Computed values

Formula  Symmetry  System  Functional  Remark  Result
Ag  Fm-3m  In-Zn complex formed by replacing two Ag atoms with one In and one Zn, periodic simulation cell of 108 sites  DFT (r2SCAN)  this method missed its lab check on indium's pairs in Cu and Ag  Eb of the most stable configuration found (Eb > 0 for attraction) 0.008 eV
one Br atom on defective freestanding ML h-BN (single V_B)  -  -  rev-vdW-DF2 on r2SCAN+rVV10 geometries  barely checked against measurements  energy required to remove the atom from its most stable site to the free-atom state 2.27 eV; energy relative to ½ Br2 (at its deepest site) -1.03 eV; energy relative to an adatom on the pristine sheet (at its deepest site) -1.68 eV
one Mo atom on suspended single-layer 1H-MoTe2 with one O substituting for Te on the upper side  -  -  rev-vdW-DF2 on r2SCAN+rVV10 geometries  the same calculation in r2SCAN+rVV10 missed its lab check  −ΔE_ads at the most stable site, relative to the free atom 4.61 eV; energy of the transition state for crossing the sheet, with the free atom as zero -0.65 eV; most favorable site energy, adatom on the perfect sheet as reference -3.43 eV; ETS for penetration vs. adatom on the pristine sheet 0.53 eV
Cu  Fm-3m  B_i–B_i defect pair, 108-site cell, pair separation 1.75 Å, 2 common host neighbours, 6 Cu neighbours for each B  DFT (r2SCAN)  not checked against measurements; the lone B has another site of nearly the same energy; the interaction reaches far, so further shells and periodic images may matter  binding energy Eb (positive values indicate an attractive interaction) 0.363 eV
one Hf atom on suspended single-layer 1H-WS2 with one O substituting for S on the upper side  -  -  RPBE on r2SCAN+rVV10 geometries  the same calculation in r2SCAN+rVV10 missed its lab check; a lower state that displaces an atom of the sheet isn't counted  −ΔE_ads at the most stable site, relative to the free atom 2.70 eV; most favorable site energy, adatom on the perfect sheet as reference -1.37 eV
lone sodium (Na) atom on free-standing pristine monolayer h-BN, lattice stretched 6% in both in-plane directions  -  -  RPBE on r2SCAN+rVV10 geometries  the same calculation in r2SCAN+rVV10 missed its lab check  −ΔE_ads at the most stable site, relative to the free atom -0.02 eV; energy of the transition state for crossing the sheet, with the free atom as zero 7.22 eV
one Ag atom on free-standing monolayer 1T-SnS2 with two S vacancies, one in each face and as close as they can be  -  -  RPBE on r2SCAN+rVV10 geometries  the same calculation in r2SCAN+rVV10 missed its lab check  −ΔE_ads at the most stable site, relative to the free atom 1.14 eV; energy of the transition state for crossing the sheet, with the free atom as zero -0.42 eV; most favorable site energy, adatom on the perfect sheet as reference -0.22 eV; ETS for penetration vs. adatom on the pristine sheet 0.49 eV
lone titanium atom on a free-standing one-layer 1H-MoSe2 membrane with a small pore of two neighbouring missing Se columns  -  -  r2SCAN+rVV10  this method missed its lab check  −ΔE_ads at the most stable site, relative to the free atom 5.48 eV; energy of the transition state for crossing the sheet, with the free atom as zero -4.59 eV; most favourable site energy per Ti atom relative to bulk Ti -0.61 eV; formation energy of the pass-through transition state, referenced to bulk Ti 0.28 eV; most favorable site energy, adatom on the perfect sheet as reference -3.50 eV; ETS for penetration vs. adatom on the pristine sheet -2.61 eV